First-principles data

Mo2STe3, Bi-for-Te substitution (site 2 of 3) in a sheet, 1 in 18
functional: r²SCAN+D3(BJ)-ATM
remark: doubtful
workfunction: 5.2 eV

Ni2Ga2Al, thin film exposing the (11-20) face, about 8 Å thick (on the ordered crystal's own axes)
functional: MS-B86bl
workfunction: 4.6 eV

(100) Pd3In surface (Pmmn, no. 59), 4.6 Å film
functional: DFT-PBEsol
workfunction: 4.9 eV

(100) CrRh surface (Cmmm, no. 65), 5.7 Å film
functional: r²SCAN+rVV10
workfunction: 4.8 eV

(110) AgCu5 surface (P4/mmm, no. 123), 5.6 Å film
functional: hybrid DFT (HSE06)
workfunction: 4.4 eV

(101) Ta5Mo4Pt surface (P4/mmm, no. 123), 12.6 Å film
functional: hybrid DFT (HSE06)
remark: doubtful: the cells may differ in a second way, such as a distortion that only some of them made, so their differences needn't come from the stated change
workfunction: 3.7 eV

(010) BaZnInGa2 surface (Imm2, no. 44), 11.3 Å film
functional: DFT-PBEsol
workfunction: 3.6 eV

(110) TaCu surface (P4/nmm, no. 129), 7.9 Å film
functional: DFT-PBEsol
workfunction: 4.5 eV

Sr2NbO4 (I4/mmm), (100) surface, 8.0 Å film
functional: HSEsol
workfunction: 2.0 eV

(010) RuCo4Ni surface (Amm2, no. 38), 3.8 Å film
functional: DFT (r2SCAN)
remark: doubtful
workfunction: 4.5 eV

Sr4Pt2Au (R-3m), (0001) surface, 8.5 Å film
functional: SCAN+rVV10
workfunction: 2.6 eV

(010) MnIr5 surface (Cmmm, no. 65), 5.7 Å film
functional: DFT-PBEsol
workfunction: 5.4 eV

CrSeBr (Pmmn), sheet, 1 layer
functional: TASK
workfunction: 6.5 eV

Sr2NiCu (P63/mmc), (10-10) surface, 7.2 Å film
functional: r²SCAN+rVV10
workfunction: 2.9 eV

Rh3Cu7 (C2/m), (110) surface, 7.0 Å film
functional: hybrid DFT (HSE06)
workfunction: 4.6 eV

(11-20) Ti2InN MAX phase surface, 7.6 Å film
functional: DFT-PBEsol
workfunction: 3.6 eV

Nb2MoS6, ultrathin sheet
functional: DFT (r2SCAN)
workfunction: 6.2 eV

(100) LaAg4Al2 surface (I4/mmm, no. 139), 10.4 Å film
functional: MS-B86bl
workfunction: 3.7 eV

VPd5 (Cmmm), (100) surface, 3.8 Å film
functional: DFT (r2SCAN)
workfunction: 4.7 eV

(10-10) Bi2SbTe surface (R-3m, no. 166), 4.0 Å film
functional: hybrid DFT (HSE06)
workfunction: 4.7 eV

Ti2Sn3SSe9 (Cm, no. 8), ultrathin sheet, 1 layer
functional: DFT (LDA)
remark: doubtful
workfunction: 6.0 eV

(010) Na3SbCo2O6 surface (C2/m, no. 12), 13.6 Å film
functional: BLYP
workfunction: 3.0 eV

(010) Pd2PtGe2 surface (Cmc21, no. 36), 13.6 Å film
functional: DFT-PBEsol
workfunction: 4.6 eV

(10-10) Y3PdZn3Si2 surface (P-62m, no. 189), 11.7 Å film
functional: DFT (r2SCAN)
workfunction: 3.0 eV